DFT results

1. aqueous Ge–H oxidation of GeH3-H with ClO⁻ as the oxidizing agent, one-step oxidation, [etchant] = 1 M, 3 extra explicit H2O: ωB97M-V/SMD//B3LYP-D4 (remark: this method missed its lab check) ΔE_elec of the reactant complex vs. separated reactants -15.0 kJ/mol, electronic energy of the transition state relative to the separated reactants (Ge-O forms, H-O forms, Ge-H breaks and O-Cl breaks) 87.7 kJ/mol, electronic energy of the product complex relative to the isolated reactants -387.4 kJ/mol